First-principles data

- Pt6MnMg5 [Immm]: DFT (r2SCAN) (remark: not the ground state) cell volume per atom 15 Å3/atom
- C18H8N4Te2 [C2/m], external pressure of 1 GPa: r2SCAN+D3(BJ) cell parameter a 10.69 Å, lattice constant b 18.75 Å, c 3.296 Å, crystal density 2.705 g/cm³, mean nearest-neighbor separation 1.271 Å